Calculations on one HCl molecule on suspended monolayer h-BN containing an 16-atom pore of four rings fused as in pyrene, edged by 10 atoms each terminated with one H (the relaxed defect's two sides differ, and one is called the upper, in its physisorption well on the upper side) with HSE06-D3(BJ) on r2SCAN+rVV10 geometries yield a calculated gap between the highest occupied and lowest unoccupied states at Γ for a sheet supercell of 122 atoms of 5.64 eV.